Q: What does r²SCAN+rVV10 give for non-crystalline (Al₂O₃)₀.₅₁₈(Y₂O₃)₀.₃(ZrO₂)₀.₁₈₂ (remark: a learned potential made the glass)?
A: The mass density is 4.137 g/cc, the tensile modulus is 123 GPa, the average cation coordination number is 5.26, the mean bond length is 2.041 angstrom and the formation energy per atom is -3.49 eV atom⁻¹.

Task: estimate the r²SCAN+rVV10 result for non-crystalline Al₀.₈₁Y₀.₁₉O₁.₀₇N₀.₂₉ (remark: a learned potential made the glass).
Answer: mass density 3.565 g/cc, tensile modulus 153 GPa, average cation coordination number 4.63, mean bond length 1.953 angstrom and formation energy per atom -2.90 eV atom⁻¹

Task: estimate the r²SCAN+rVV10 result for non-crystalline Ge₁₉Te₂₃Se₅₈ (at.%) (remark: a learned potential made the glass).
Answer: mass density 4.576 g/cc, tensile modulus 15.7 GPa, average coordination number 2.41, mean bond length 2.459 angstrom and formation energy per atom -0.0774 eV atom⁻¹

Task: estimate the r²SCAN+rVV10 result for non-crystalline (ZnO)₀.₆₉₃(Al₂O₃)₀.₁₅₇(In₂O₃)₀.₁₅ (remark: a learned potential made the glass).
Answer: mass density 5.298 g/cc, tensile modulus 103 GPa, average cation coordination number 4.56, mean bond length 1.989 angstrom and formation energy per atom -2.04 eV atom⁻¹

Task: estimate the r²SCAN+rVV10 result for non-crystalline Si₀.₅₇Ca₀.₂₂Al₀.₂₁O₁.₂N₀.₃₂ (remark: a learned potential made the glass).
Answer: mass density 2.766 g/cc, tensile modulus 95.8 GPa, average cation coordination number 4.55, mean bond length 1.924 angstrom and formation energy per atom -2.70 eV atom⁻¹

Task: estimate the r²SCAN+rVV10 result for amorphous Zr70Y21Hf9 oxide (remark: a learned potential made the glass).
Answer: mass density 5.798 g/cc, tensile modulus 140 GPa, average cation coordination number 6.54, mean bond length 2.170 angstrom and formation energy per atom -3.72 eV atom⁻¹

Q: What does r²SCAN+rVV10 give for non-crystalline Ge₄₀As₆Te₅₄ (at.%) (remark: a learned potential made the glass)?
A: The mass density is 5.486 g/cc, the tensile modulus is 28.2 GPa, the average coordination number is 2.86, the mean bond length is 2.674 angstrom and the formation energy per atom is 0.0670 eV atom⁻¹.

Q: What does r²SCAN+rVV10 give for amorphous Nb57Ti28Ta15 oxide (remark: a learned potential made the glass)?
A: The mass density is 4.859 g/cc, the tensile modulus is 85.7 GPa, the average cation coordination number is 5.62, the mean bond length is 1.955 angstrom and the formation energy per atom is -2.98 eV atom⁻¹.

Q: What does r²SCAN+rVV10 give for amorphous Ti42Te58 oxide (remark: a learned potential made the glass)?
A: The mass density is 4.902 g/cc, the tensile modulus is 60.5 GPa, the average cation coordination number is 4.53, the mean bond length is 1.941 angstrom and the formation energy per atom is -2.01 eV atom⁻¹.

Task: estimate the r²SCAN+rVV10 result for non-crystalline (Al₂O₃)₀.₆₆₇(GeO₂)₀.₃₃₃ (remark: a learned potential made the glass).
Answer: mass density 3.572 g/cc, tensile modulus 143 GPa, average cation coordination number 4.65, mean bond length 1.810 angstrom and formation energy per atom -2.87 eV atom⁻¹

Q: What does r²SCAN+rVV10 give for amorphous Al50Si36Ca14 oxynitride with 6% N (remark: a learned potential made the glass)?
A: The mass density is 2.848 g/cc, the tensile modulus is 106 GPa, the average cation coordination number is 4.52, the mean bond length is 1.874 angstrom and the formation energy per atom is -3.03 eV atom⁻¹.

Q: What does a learned potential give for non-crystalline Ga₁₀Ge₆S₈₄ (at.%)?
A: The mass density is 2.344 g/cc, the number density is 36.90 atoms/nm³ and the average coordination number is 2.35.

Q: What does r²SCAN+rVV10 give for non-crystalline Y₀.₆₁Hf₀.₂₃Al₀.₁₆O₀.₈₉N₀.₄₈ (remark: a learned potential made the glass)?
A: The mass density is 5.996 g/cc, the tensile modulus is 123 GPa, the average cation coordination number is 5.48, the mean bond length is 2.211 angstrom and the formation energy per atom is -2.95 eV atom⁻¹.

Task: estimate the r²SCAN+rVV10 result for amorphous Zn37In34Ga29 oxide (remark: a learned potential made the glass).
Answer: mass density 5.959 g/cc, tensile modulus 103 GPa, average cation coordination number 4.78, mean bond length 2.027 angstrom and formation energy per atom -1.76 eV atom⁻¹

Q: What does a learned potential give for non-crystalline Ge₁₂As₁₁Te₄₂.₄S₃₄.₆ (at.%)?
A: The mass density is 4.305 g/cc, the number density is 31.58 atoms/nm³ and the average coordination number is 2.458.

Q: What does r²SCAN+rVV10 give for non-crystalline (ZnO)₀.₄₈₈(ZrO₂)₀.₃₄₉(In₂O₃)₀.₁₆₃ (remark: a learned potential made the glass)?
A: The mass density is 5.890 g/cc, the tensile modulus is 111 GPa, the average cation coordination number is 5.20, the mean bond length is 2.085 angstrom and the formation energy per atom is -2.37 eV atom⁻¹.

Task: estimate the r²SCAN+rVV10 result for non-crystalline Ge₄₅Se₂₉S₂₆ (at.%) (remark: a learned potential made the glass).
Answer: mass density 4.114 g/cc, tensile modulus 28.0 GPa, average coordination number 2.89, mean bond length 2.401 angstrom and formation energy per atom -0.178 eV atom⁻¹

Task: estimate the r²SCAN+rVV10 result for non-crystalline Ge₂₃Te₇₇ (at.%) (remark: a learned potential made the glass).
Answer: mass density 5.397 g/cc, tensile modulus 19.4 GPa, average coordination number 2.58, mean bond length 2.701 angstrom and formation energy per atom 0.0761 eV atom⁻¹

Task: estimate the r²SCAN+rVV10 result for non-crystalline (SiO₂)₀.₈₈₃(Al₂O₃)₀.₁₁₇ (remark: a learned potential made the glass).
Answer: mass density 2.321 g/cc, tensile modulus 70.9 GPa, average cation coordination number 4.00, mean bond length 1.648 angstrom and formation energy per atom -2.99 eV atom⁻¹

Task: estimate the r²SCAN+rVV10 result for non-crystalline (TiO₂)₀.₆₆₇(Y₂O₃)₀.₃₃₃ (remark: a learned potential made the glass).
Answer: mass density 4.638 g/cc, tensile modulus 117 GPa, average cation coordination number 6.21, mean bond length 2.149 angstrom and formation energy per atom -3.62 eV atom⁻¹

Task: estimate the r²SCAN+rVV10 result for non-crystalline Sb₂₉Te₇₁ (at.%) (remark: a learned potential made the glass).
Answer: mass density 5.869 g/cc, tensile modulus 21.0 GPa, average coordination number 2.52, mean bond length 2.895 angstrom and formation energy per atom 0.0274 eV atom⁻¹

Task: estimate the r²SCAN+rVV10 result for non-crystalline (HfO₂)₀.₅₇₆(SrO)₀.₃₇₇(Y₂O₃)₀.₀₄₇ (remark: a learned potential made the glass).
Answer: mass density 7.033 g/cc, tensile modulus 90.5 GPa, average cation coordination number 6.16, mean bond length 2.286 angstrom and formation energy per atom -3.61 eV atom⁻¹

Task: estimate the r²SCAN+rVV10 result for non-crystalline Si₀.₇₆Ca₀.₂₄O₀.₆₇N₀.₇₃ (remark: a learned potential made the glass).
Answer: mass density 2.883 g/cc, tensile modulus 132 GPa, average cation coordination number 4.54, mean bond length 1.957 angstrom and formation energy per atom -2.05 eV atom⁻¹

Task: estimate the r²SCAN+rVV10 result for non-crystalline (SnO₂)₀.₇₆(MgO)₀.₂₄ (remark: a learned potential made the glass).
Answer: mass density 5.997 g/cc, tensile modulus 127 GPa, average cation coordination number 5.70, mean bond length 2.063 angstrom and formation energy per atom -1.97 eV atom⁻¹